Computed values

1. reaction RuCp2* → Ru(Cp)* + (Cp)* on Al-terminated RuAl(100) precovered with 14.9 Al per nm², surface cell area 1.61 nm²: r2SCAN+rVV10//rev-vdW-DF2 (remark: the same calculation in rev-vdW-DF2 missed its lab check on clean surfaces' barriers; the layer is metastable; DFT didn't follow the whole path) activation energy (Ea) relative to the adsorbed reactant state 0.10 eV, apparent activation barrier, referenced to the gas-phase reactant -0.66 eV
2. reaction Ir(hfac)(CO)2* → Ir(CO)2* + hfac* on Ir(211) precovered with 7.7 O per nm², 1.82 nm² cell, hfac: hexafluoroacetylacetonate: optB88-vdW//rev-vdW-DF2 (remark: the same calculation in rev-vdW-DF2 missed its lab check on clean surfaces' barriers) activation energy (Ea) relative to the adsorbed reactant state 1.01 eV, apparent activation barrier, referenced to the gas-phase reactant -0.63 eV
3. the reaction CH3OH* → CH3O* + H* on Ru(0001) precovered with 2.9 PF3 per nm², 1.02 nm² cell: r2SCAN+rVV10//rev-vdW-DF2 (remark: the same calculation in rev-vdW-DF2 missed its lab check on clean surfaces' barriers) activation energy (Ea) relative to the adsorbed reactant state 0.97 eV, reverse reaction barrier with respect to separately adsorbed products 1.52 eV, ΔETS relative to the clean surface (gas-phase reference for both) 0.00 eV
4. splitting of chemisorbed AlFI2 into adsorbed AlI2 and a fluorine adatom on Al-terminated NiAl(100): rev-vdW-DF2 (remark: this method missed its lab check) activation energy (Ea) relative to the adsorbed reactant state 0.45 eV, apparent activation barrier, referenced to the gas-phase reactant -2.54 eV
5. dissociation of SiH2OC(CF3)(CHC(CF3)(O))* into hfac* and SiH2* on the Rh(100) surface, hfac: hexafluoroacetylacetonate: RPBE//rev-vdW-DF2 (remark: the saddle is mainly another motion than the bond's breaking; a reactant or product has no intact minimum; further bonds break past the saddle) activation energy (Ea) relative to the adsorbed reactant state 0.03 eV
6. *MoO2Br2 → *MoOBr2 + *O on Mo(321) predosed with boron to 16.2 atoms nm⁻², surface cell area 1.11 nm²: r2SCAN+rVV10//rev-vdW-DF2 (remark: the same calculation in rev-vdW-DF2 missed its lab check on clean surfaces' barriers; it may split as it lands; the barrier may be too high, as the path starts above the reactants' lowest state; the surface itself rearranges; the layer rearranges into a higher form than its reference, and a lower one may exist; the search may have missed a lower arrangement of the layer; a lower path, on which other bonds change too, may exist; further bonds break past the saddle) activation energy (Ea) relative to the adsorbed reactant state 0.87 eV
7. CH2NH2* dissociation to CH2* + NH2* on Ni2Al3(10-11)-Al: optB88-vdW//rev-vdW-DF2 (remark: the same calculation in rev-vdW-DF2 missed its lab check) activation energy (Ea) relative to the adsorbed reactant state 1.30 eV
8. CH3CCH–H bond-breaking step CH3CHCH* → CH3CCH* + H* on Al-terminated D023-ZrAl3(110): r2SCAN+rVV10//rev-vdW-DF2 (remark: the same calculation in rev-vdW-DF2 missed its lab check) activation energy (Ea) relative to the adsorbed reactant state 0.96 eV
9. surface reaction SiHCl2_ads → SiCl2_ads + H_ads on NiSi(010) terminated by both Ni and Si atoms (axis convention b < a < c): rev-vdW-DF2 (remark: this method missed its lab check) activation energy (Ea) relative to the adsorbed reactant state 0.47 eV
10. the reaction Al(CH3CH(CH2)CH3)(dmap)* → Al(CH3CH(CH2)CH3)* + dmap* on Al/Cu-terminated θ-CuAl2(101), dmap: 1-dimethylamino-2-propoxide: rev-vdW-DF2 (remark: this method missed its lab check) activation energy (Ea) relative to the adsorbed reactant state 1.29 eV
11. SiH3N(CH3)2* → N(CH3)2* + SiH3* on tetragonal WSi2(112) (Si-terminated) with 18.5 W/nm² preadsorbed, surface cell area 1.24 nm²: RPBE//rev-vdW-DF2 (remark: a pose with a barely broken bond is lower; an adsorbed state may be short-lived; it may split as it lands; the barrier may be too high, as the path starts above the reactants' lowest state; the layer is metastable; further bonds break past the saddle) activation energy (Ea) relative to the adsorbed reactant state 1.00 eV
12. reaction Hf(NH2)CpCl2* → HfCp(NH)Cl2* + H* on Hf/N-terminated HfN(100): RPBE//rev-vdW-DF2 (remark: the barrier may be too low, as DFT didn't follow the whole path) activation energy (Ea) relative to the adsorbed reactant state 0.98 eV
13. reaction Rh(C2H4)2* → Rh(C2H4)* + C2H4* on Al/Rh-terminated RhAl(110) precovered with 4.0 Al(CH3) per nm², surface cell area 1.01 nm²: optB88-vdW//rev-vdW-DF2 (remark: the same calculation in rev-vdW-DF2 missed its lab check on clean surfaces' barriers; an adsorbed state may be short-lived) activation energy (Ea) relative to the adsorbed reactant state 0.59 eV
14. dissociation of adsorbed CCHCHO into adsorbed CHCHC and O on Pt(111): r2SCAN+rVV10//rev-vdW-DF2 (remark: the same calculation in rev-vdW-DF2 missed its lab check) activation energy (Ea) relative to the adsorbed reactant state 2.01 eV
15. the reaction SiH2I2* → SiH2I* + I* on Si-terminated IrSi(011) (axes b < a < c) precovered with 4.4 PF3 per nm², 1.57 nm² cell: r2SCAN+rVV10//rev-vdW-DF2 (remark: the same calculation in rev-vdW-DF2 missed its lab check on clean surfaces' barriers) activation energy (Ea) relative to the adsorbed reactant state 1.16 eV, apparent activation barrier, referenced to the gas-phase reactant 0.74 eV
16. CH3CNCH3* dissociating to CH3NCCH2* + H* on Al/Cu-terminated η2-CuAl(001) (b < c < a): r2SCAN+rVV10//rev-vdW-DF2 (remark: the same calculation in rev-vdW-DF2 missed its lab check) activation energy (Ea) relative to the adsorbed reactant state 1.27 eV
17. the reaction PF2O* → PFO* + F* on Co(0001): RPBE//rev-vdW-DF2 activation energy (Ea) relative to the adsorbed reactant state 1.05 eV
18. the reaction SiH2N(CH3)2* → N(CH3)2* + SiH2* on Co/Si-terminated CoSi2(110): RPBE//rev-vdW-DF2 (remark: the saddle has no imaginary mode on a rigid slab; the barrier may be too low, as DFT didn't follow the whole path) activation energy (Ea) relative to the adsorbed reactant state 0.72 eV
19. SiH3N(CH3)2* dissociation into SiH2N(CH3)2* and H* on the Si-terminated (112) surface of tetragonal MoSi2 with 8.1 preadsorbed Cl atoms per nm², surface cell area 1.24 nm²: r2SCAN+rVV10//rev-vdW-DF2 (remark: the same calculation in rev-vdW-DF2 missed its lab check on clean surfaces' barriers; the surface itself rearranges; the layer has a lower arrangement that the search missed; the saddle has no imaginary mode on a rigid slab; may include a further rebuilding of the surface) activation energy (Ea) relative to the adsorbed reactant state 1.65 eV
20. reaction Ta(CH3)3Cl2* → Ta(CH3)3Cl* + Cl* on Si-terminated TaSi2(10-12) precovered with 3.9 N(CH3)2 per nm², surface cell area 1.53 nm²: rev-vdW-DF2 (remark: this method missed its lab check on clean surfaces' barriers) activation energy (Ea) relative to the adsorbed reactant state 1.36 eV, apparent activation barrier, referenced to the gas-phase reactant 0.88 eV